Simulation summary

Q: What does r2SCAN+D3(BJ)-ATM give for a tantalum substitutional on germanium (site 2 of 2) in alpha-Ge3N4 (1 in 12)?
A: The substitution energy is 0.03 eV.

Task: estimate the r2SCAN result for tetragonal Fe5Co3Pt2 [P4/mmm, No. 123] (remark: without LO-TO splitting).
Answer: highest zone-center phonon 299 cm-1

Q: What does r2SCAN+D3(BJ)-ATM give for a sulfur substitutional on selenium in tetragonal MgCu2SnSe4 [I-4, No. 82] (1 in 16)?
A: The calculated widest gap near the Fermi level is 0.325 eV and the calculated gap between filled and empty levels is 0.325 eV.

When undoped Zn2TiO4 (cubic inverse spinel, Fd-3m) is measured, the optical gap is 3.56 eV (direct Tauc plot, phase assigned within multiphase powder, diffuse reflectance Tauc plot).
Task: estimate the DSH result for Ga substituting for Ti in Zn2TiO4 [P4322] (1 in 4) (remark: doubtful: the run may have ended in a false, metastable or unconverged electronic or spin state).
Answer: calculated widest gap near the Fermi level 3.646 eV and calculated gap between filled and empty levels 0.000 eV

Task: estimate the r2SCAN+rVV10 result for Pb substituting for Ga in Sr3Ga3Si2SbO14 [P321] (1 in 6).
Answer: calculated widest gap near the Fermi level 2.123 eV and calculated gap between filled and empty levels 0.523 eV

Q: What does GAM give for a (100)-oriented slab of SrAu2Al2 (about 9 Å thick (on the ordered crystal's own axes), with In for the outermost Al)?
A: The work function is 3.78 eV.

Task: estimate the HSE06 result for AgHg2AlS4 [Ama2].
Answer: electron effective mass 0.17 m_e

Q: What does LDA give for Ge substituting for C in Sc4C3 [I-43d] (1 in 12) (remark: doubtful: it includes the strain energy of another functional's geometry)?
A: The substitution energy is 1.03 eV.

Task: estimate the r2SCAN result for a neutral K vacancy (site 2 of 2) in K4NaAt5 [R-3m] (30-atom cell, from the pure elements).
Answer: formation energy 4.24 eV

Q: What does r2SCAN give for a neutral gold interstitial in tetragonal YAu2Ga2 [I4/mmm, No. 139] (25-atom cell)?
A: The density of states within about 0.4 eV of the Fermi level is 0.365 states/eV per atom.

Q: What does LDA give for the (11-20) surface of SrCuAs [P-6m2] (6.2 Å film)?
A: The work function is 3.71 eV.

Q: What does HSE06 give for a (110)-oriented surface of tetragonal SrCaO2 [P4/mmm, No. 123] (17.4 Å film)?
A: The surface energy is 0.54 J/m2.

Q: What does r2SCAN give for rhombohedral Sc2In2Al3N7 [R-3m, No. 166]?
A: The formation energy is -1.12 eV/atom.

Task: estimate the r2SCAN result for orthorhombic Ca2GaSi [Amm2, No. 38].
Answer: lattice constant a 4.085 Å, lattice constant b 4.445 Å, lattice constant c 11.03 Å, density 2.951 g/cm³, mean distance to the nearest neighbour 2.825 Å and shortest distance between two atoms 2.526 Å

Q: What does HSE06 give for monoclinic K2Rh2Se3S [Cm, No. 8]?
A: The calculated band gap is 1.90 eV.

Task: estimate the r2SCAN result for monoclinic Cs2PbBr4 [C2/m, No. 12].
Answer: volume 40.4 Å³/atom

Q: What does r2SCAN+D3(BJ) give for an isolated sheet of rhombohedral Y2CI2 [R-3m, No. 166] (1 layer)?
A: The calculated smallest direct gap is 1.196 eV.

Q: What does HSE06 give for Te substituting for P in Zn2Si2PAs3 [C2] (1 in 4)?
A: The substitution energy is 1.77 eV.

Q: What does HSE06 give for hexagonal Mg3Y3RhPd2 [P-62m, No. 189] (remark: doubtful: it includes the strain energy of another functional's geometry)?
A: The formation energy is -0.77 eV/atom.

Q: What does r2SCAN+D3(BJ) give for an isolated sheet of triclinic KC2N5H4O6 [P1, No. 1] (2 layers) (remark: doubtful)?
A: The ionization potential is 5.59 eV.

Task: estimate the PET-OMat-S (machine-learned potential) result for neutral manganese on the copper site in tetragonal Mn3CuAl4 [P4/mmm, No. 123] (32-atom cell, from the pure elements).
Answer: formation energy 0.05 eV

Q: What does r2SCAN+rVV10 give for a molybdenum substitutional on tungsten (site 1 of 2) in monoclinic W2VSnS8 [Cm, No. 8] (1 in 4) (remark: doubtful: it includes the strain energy of another functional's geometry)?
A: The substitution energy is -0.26 eV.

Task: estimate the r2SCAN result for the (101) surface of Mg2Pd [I4/mcm] (6.3 Å film) (remark: doubtful).
Answer: density of states within about 0.2 eV of the Fermi level 0.389 states/eV per atom

Q: What does CHGNet 0.3.0 (machine-learned potential) give for monoclinic Li12Cu3Se2Br13 [Cm, No. 8] (far pair)?
A: The interaction energy of the pair (negative for attraction) is 1.877 eV.

Q: What does r2SCAN give for tetragonal Pt10CdSbSi2 [I4/mmm, No. 139]?
A: The formation energy is -0.50 eV/atom.

Q: What does HSE06 give for a neutral zinc vacancy defect (site 1 of 4) in orthorhombic Zn2SSe [Pmc2_1, No. 26] (32-atom cell, from the pure elements) (remark: doubtful: it includes the strain energy of another functional's geometry)?
A: The formation energy is 4.23 eV.

Q: What does rMS-RPBEl give for an antimony substitutional on chromium in cubic WCr4Al [F-43m, No. 216] (1 in 16)?
A: The density of states within about 0.4 eV of the Fermi level is 0.611 states/eV per atom.

Q: What does r2SCAN give for Hf2FeIr [Fm-3m]?
A: The lattice constant a is 6.430 Å.

Q: What does HSE06 give for neutral cadmium on the zinc site in orthorhombic MgCdZn2O4 [Cmmm, No. 65] (32-atom cell)?
A: The calculated widest gap near the Fermi level is 2.515 eV and the calculated gap between filled and empty levels is 2.515 eV.

Task: estimate the HSEsol result for monoclinic Pb6SnSSe6 [Cm, No. 8].
Answer: calculated widest gap near the Fermi level 0.529 eV and calculated gap between filled and empty levels 0.529 eV

Task: estimate the HISS result for an antimony substitutional on rhodium in cubic Nb3Rh [Pm-3n, No. 223] (1 in 8).
Answer: density of states within about 0.4 eV of the Fermi level 0.526 states/eV per atom

Q: What does HSE06 give for Mn3Ir [Pm-3m] (remark: doubtful)?
A: The magnetic moment is 2.79 μB/atom.